DFT results

compound & space group & method & ratio of the second-greatest to the greatest of the three principal plasma energies \\
\hline
CuBe & Pm-3m & r2SCAN+rVV10 & 1 \\